First-principles data

Calculations on Sn2S3Se [Imm2] with PBE+D3(BJ) yield an atomic volume of 24.3 Å3/atom.
Calculations on tetragonal Sr2TiNbO6 [P4/mmm] (+0.8% uniaxial strain along [100]) with PBE yield an atomic volume of 12.9 Å3/atom.